AlCl2(C2H4) + Cl⁻ channel of DEA to gaseous AlCl3(C2H4) / CCSD(T)//ωB97X-D3(BJ) (remark: not checked against measurements) / thermodynamic energy threshold E_thr at 0 K 0.96 eV
Rh(CO)3 + Br⁻ channel of DEA to gaseous RhBr(CO)3 / CCSD(T)//ωB97X-D3(BJ) (remark: not checked against measurements) / thermodynamic energy threshold E_thr at 0 K 0.00 eV
gas-phase dissociative ionization e⁻ + MoMeCl3 → MoCl3 + CH3⁺ + 2 e⁻ / B2GP-PLYP-D3(BJ)//ωB97X-D3(BJ) (remark: not checked against measurements) / thermodynamic energy threshold E_thr at 0 K 12.10 eV
dissociative electron capture by gaseous NbBr3 to give NbBr2⁻ and atomic bromine / ωB97M-V//ωB97X-D3(BJ) (remark: not checked against measurements; a ground state's spin is unsure) / thermodynamic energy threshold E_thr at 0 K 1.93 eV
gas-phase dissociative ionization e⁻ + Hdmae → NMe2 + CH2CH2OH⁺ (rearranged) + 2 e⁻, parent molecule: 2-dimethylaminoethanol / r²SCAN-D4//ωB97X-D3(BJ) / thermodynamic energy threshold E_thr at 0 K 9.46 eV
reaction ReBr(g) + e⁻ → Re⁺(g) + Br⁻(g) + e⁻ / r²SCAN-D4//ωB97X-D3(BJ) (remark: not checked against measurements; a ground state's spin is unsure) / thermodynamic energy threshold E_thr at 0 K 7.19 eV
electron-impact ion-pair formation from gas-phase CH2FCHF2 giving CHF2CHF⁺ and H⁻, parent molecule: 1,1,2-trifluoroethane / r²SCAN-D4//ωB97X-D3(BJ) (remark: not checked against measurements) / thermodynamic energy threshold E_thr at 0 K 12.76 eV
gas-phase dissociative electron attachment e⁻ + WF5(NEt2) → WF5⁻ + NEt2 / ωB97M-V//ωB97X-D3(BJ) (remark: not checked against measurements) / thermodynamic energy threshold E_thr at 0 K 0.63 eV
gas-phase dissociative electron attachment e⁻ + ZrCl2(OEt) → ZrCl2⁻ + OEt / CCSD(T)//ωB97X-D3(BJ) (remark: not checked against measurements; a structure keeps a stray imaginary mode) / thermodynamic energy threshold E_thr at 0 K 3.85 eV
the gas-phase ion-pair formation e⁻ + HCOOH → HCO⁺ + OH⁻ + e⁻, parent molecule: formic acid / PBE0-D3(BJ)//ωB97X-D3(BJ) (remark: not checked against measurements) / thermodynamic energy threshold E_thr at 0 K 11.45 eV
electron-impact ion-pair formation from gas-phase SnH2I giving SnHI⁺ and H⁻ / ωB97M-V//ωB97X-D3(BJ) (remark: not checked against measurements) / thermodynamic energy threshold E_thr at 0 K 9.57 eV
the gas-phase dissociative ionization e⁻ + SnOCl2 → SnOCl + Cl⁺ + 2 e⁻ / B2GP-PLYP-D3(BJ)//ωB97X-D3(BJ) (remark: not checked against measurements) / thermodynamic energy threshold E_thr at 0 K 15.76 eV